Rh(cyclo[CCHCHCHCH])(CO)2 adsorbed on Si-terminated MnP-type RhSi(011) (axes b < a < c); rev-vdW-DF2; longest C-O bond length within the adsorbate 1.18 Å
substitutional Ba_Hf defect at the (010) 180° domain wall of Pca2_1 Hf<sub>0.5</sub>Zr<sub>0.5</sub>O<sub>2</sub>, tetragonal mode flipped at the wall with zero polar-layer shift (local Pbca stacking), (001)-layered cations, defect charge -2, located at (0, 0, 0) of the nonpolar prototype cell, areal defect density 1/(53 Å²); r²SCAN on r²SCAN+rVV10 geometries (remark: not checked against measurements; uncorrected for its images' field, which can attract the wall); binding energy to the wall (positive if they attract) 0.172 eV; size of its energy difference between the two domains 0.000 eV
beta-silicon nitride (space group P6<sub>3</sub>/m), V<sub>N</sub>–Si<sub>N</sub> center, on N bonded to 3 Si at 1.73 Å on average and N bonded to 3 Si at 1.74 Å on average, magnetization 1 μB per cell at charge +1 and 0 μB per cell at charge 0, not the lowest-energy form at charge 0; HSE06 (remark: from an extrapolated curve; such barriers missed their lab check, and real ones can be far lower); classical capture barrier from the configuration-coordinate curves (hole capture at charge 0) 0.40 eV
Langmuir–Hinshelwood step HCl* + O* → OH* + Cl* on Si-terminated CoSi<sub>2</sub>(111); r²SCAN+rVV10//rev-vdW-DF2 (remark: not checked against measurements); reaction energy (each species adsorbed separately) -1.58 eV
gas-phase dissociation AlMe2(NCO) → AlMe2 + NCO; r²SCAN-D4//ωB97X-D3(BJ) (remark: not checked against measurements); bond dissociation energy at 0 K 5.28 eV
ZB indium phosphide, point defect Ba<sub>In</sub>; DD-RSH-CAM (remark: not converged with the cell's size; a charge may not be stable; this method missed its lab check); transition level above valence band (+1/0) 0.58 eV; transition level below conduction band (+1/0) 0.87 eV
reaction Ru(Me-amd)2* + O* → Ru(Me-amd)* + CH3NC(CH3)(O)NCH3* on Ru(0001), Me-amd: N,N'-dimethylacetamidinate; harmonic transition-state theory on optB88-vdW//rev-vdW-DF2 (remark: the same calculation in rev-vdW-DF2 missed its lab check on barriers; the saddle is only one stage's, and another may be higher; the barrier may be too low, as DFT didn't follow the whole path; DFT didn't follow the whole path); log10 of the forward rate constant in s⁻¹ (200 °C, per site at unit coverages) -9.6; log10 of the forward rate constant in s⁻¹ (300 °C, per site at unit coverages) -5.4; log10 of the forward rate constant in s⁻¹ (400 °C, per site at unit coverages) -2.4; log10 of the backward rate constant in s⁻¹ (300 °C, per site at unit coverages) 5.6
bare molybdenum(110), (1-ethyl-1,4-cyclohexadiene)(ethylbenzene)ruthenium adsorbed, surface cell area 1.12 nm²; optB88-vdW//r²SCAN+rVV10 (remark: not checked against measurements; crowded by its periodic images; the adsorbed molecule has a nearly broken bond); molecular adsorption energy (negative if bound) -4.03 eV
amorphous-phase TiAl, amorphized by a melt-quench cycle; LDA on PBEsol geometries (remark: a learned potential made the glass); density of states at the Fermi level 0.96 states/(eV atom); energy above the P4/mmm crystal 0.218 eV/atom
HfI<sub>4</sub> adsorbed on the α-cristobalite SiO<sub>2</sub> (101) surface (4.9 single silanols nm⁻²), associative (non-dissociative) adsorption at 0.61 nm⁻²; r²SCAN+rVV10 (remark: this method missed its lab check); adsorption energy (negative if bound) -1.05 eV
amorphous Ga-Zn-O with Ga:Zn = 1:1, O atom (bonded to 2 Ga and 1 Zn at 1.88 to 1.96 Å), non-defective cell, melt-quench realization 1; LAK on r²SCAN geometries (remark: such values missed their lab check; a learned potential made the glass); quadrupole coupling C_Q of ¹⁷O 3.90 MHz
gas-phase dissociative ionization e⁻ + ZnMe(NHMe) → ZnMe + NHMe⁺ (rearranged) + 2 e⁻; PBE0-D3(BJ)//ωB97X-D3(BJ) (remark: not checked against measurements); thermochemical threshold energy at 0 K 9.18 eV
Cl-covered NiAl(110) at a coverage of 4.3 Cl atoms/nm², starting from the clean surface, reaction HCl(g) → Cl(surface) + 1/2 H2(g), 0.92 nm² supercell; r²SCAN+rVV10 (remark: this method missed its lab check); mean reaction energy (from zero up to this coverage) -1.18 eV
wurtzite zinc oxide (space group P6<sub>3</sub>mc), V<sub>O</sub>–N<sub>O</sub> center, charge +2, spin 1/2, about Cs symmetry, nucleus: Zn with 1 N at 1.94 Å and 3 O at 1.98 Å, 1.94 Å from the atom with the most spin; HSE06; quadrupole coupling eQVzz/h of ⁶⁷Zn -13.1 MHz; field-gradient asymmetry η 0.47; net spin on the atom (in its Voronoi cell) 0.011 electrons; net s spin on the atom (in its PAW sphere) -0.006 electrons; net p spin on the atom (in its PAW sphere) -0.006 electrons; net d spin on the atom (in its PAW sphere) 0.020 electrons
hydroxylated monoclinic HfO<sub>2</sub>(-111) surface (2.3 terminal OH/nm², 2.3 bridging OH/nm²), Hf atom (in C9H17HfN2; bonded to 2 N and 5 C, and to 2 O of the surface) of the adsorbed product of the step O-H* + HfCp(NMe2)3 → O-Hf(C5H5)(NMe2)2* + HNMe2, θ = 0.76 nm⁻²; PBEsol ΔSCF on r²SCAN+rVV10 geometries (remark: its lab check passed, but had no case like this; its calibration, in a metal, may not carry over; the product may have lower forms; less sure for a transition metal in a compound); core-level Hf 4f7/2 binding energy (from the vacuum level of the adsorbate-free surface, calibrated to one measured line) 20.75 eV
MoN (molybdenum mononitride) (space group Pnma), Cu impurity, rich limits from the elemental reference phases or the onset of spontaneous vacancy formation, neglecting secondary compound phases; RPBE on r²SCAN geometries (remark: not checked against measurements; the perfect host can distort, which makes this less sure; this route is in doubt); equilibrium activation energy of diffusion as an interstitial, from its most stable site (Mo-rich) 6.03 eV; equilibrium activation energy of diffusion as an interstitial, from its most stable site (N-rich) 6.47 eV
clean Si0.25Ge0.75(001)-2×1, band of the rock of SiH3 bonded to Si (2 modes per cell) at the reacting site after the step Si2H6(g) → Si2H5* + H* (at the two atoms of one dimer (bare Si and bare Si)), 2.5 nm² surface cell; PBEsol (remark: not checked against measurements; the product may have lower forms; rough, from few k-points); infrared intensity (per cell, summed over both in-plane directions) 260 km/mol
hydroxylated monoclinic ZrO2(-111), with 4.5 bridging OH per nm², reaction [C4H10O3P]H* + Hf(NMe2)4 → [C4H10O3P]Hf(NMe2)3* + HNMe2 (Hf(NMe2)4 = tetrakis(dimethylamido)hafnium) at a full inhibitor layer of butylphosphonic acid (bound by BuPO3H2 + OH* → PC4H10O3* + H2O; 4.5 per nm²), less one molecule per cell,, 1.33 nm² cell; r²SCAN+rVV10 (remark: the reference layer relaxed to a lower form); reacting H-N distance at the transition state 1.40 Å; reacting Hf-O distance at the transition state 3.85 Å; reacting O-H distance at the transition state 1.11 Å; reacting Hf-N distance at the transition state 2.13 Å
hydrolysis of the B-O bond in B(OH)F-OSi(OH)<sub>3</sub> (a borosilicate glass cluster model) by water in aqueous solution, 3 additional explicit water molecules, pure water, associative mechanism; ωB97M-V/C-PCM//B3LYP-D4 (remark: this method missed its lab check; the change with temperature is unreliable); log10 of the Eyring rate per bond in s⁻¹ (80 °C, in pure water) 6.9; log10 of the Eyring rate per bond in s⁻¹ (160 °C, in pure water) 6.4
F on O's site in amorphous In-Ga-Zn oxide (In:Ga:Zn = 1:1:4), at an O site originally bonded to Ga at 1.84 Å, Zn at 1.99 Å, In at 2.18 Å, Zn at 2.25 Å, Fermi level at the conduction band minimum, against ½F2 and ½O2; r2SCAN (remark: a learned potential made the glass; not checked against measurements; one site in one model; in a larger cell the conduction band may take its electrons); formation energy (charge -1) 0.21 eV
C (carbon) (space group Fd-3m), H<sub>i</sub>–V<sub>C</sub> center, charge -1, spin 1, about C3v symmetry, nucleus: C with 1 H at 1.07 Å and 3 C at 1.51 Å, 2.73 Å from the atom with the most spin; DD-PBE0 on HSE06 geometries; isotropic ¹³C hyperfine coupling a -8.26 MHz; axial ¹³C hyperfine coupling b (A∥ = a + 2b) 0.19 MHz; net spin on the atom (in its Voronoi cell) -0.004 electrons
a-InGaZnO<sub>4</sub> (cooling rate 3 K/ps), In atom (with a share of the trapped electrons; neighbours O at 2.17, 2.18, 2.32, 2.37 and 2.44 Å; nearest metal Zn at 2.65 Å; 1.87 Å from the defect) at an O vacancy (charge 0; the missing O was bonded to 2 In, 1 Ga and 1 Zn; nearest metals Zn at 1.5 Å, In at 1.9 Å, Ga at 2.1 Å, In at 3.0 Å and Ga at 3.6 Å); r2SCAN (remark: a learned potential made the glass; includes a lasting rearrangement of the glass); gain of s electrons in the atom's sphere (relative to the same atom without the defect) 0.14
Ru substituting for Al at the Σ5 (310)[001] symmetric tilt grain boundary in L12 Al3Sc, substituting for Al 0.9 Å from the boundary plane, one solute atom per 1.06 nm²; r2SCAN (remark: not checked against measurements); segregation energy from a substitutional site in bulk Al3Sc (negative if bound) -1.64 eV
amorphous Ta<sub>2</sub>O<sub>5</sub> with 4.7×10¹⁴ OH/cm², reaction O-[C4H12NSi]* + Ru(EtCp)2 → O-Ru(EtCp)* + [C4H12NSi]EtCp (Ru(EtCp)2 = bis(ethylcyclopentadienyl)ruthenium) at a full inhibitor layer of bis(dimethylamino)dimethylsilane (bound by SiMe2(NMe2)2 + H* → SiC4H12N* + C2H7N; 3.1 per nm²), at a gas pressure of 10 Pa, in a 1.27 nm² simulation cell; transition-state theory on HSE06-D3(BJ)//r²SCAN+rVV10 (remark: not checked against measurements; from a constrained structure, not a true saddle; one patch of a glass that a learned potential made; the final products' energy is unknown; the slab has a lower form; with estimated vibrations); log10 of the net rate per site in s⁻¹, ignoring competing reactions (150 °C) -68.0; log10 of the net rate per site in s⁻¹, ignoring competing reactions (250 °C) -55.5; log10 of the net rate per site in s⁻¹, ignoring competing reactions (350 °C) -46.9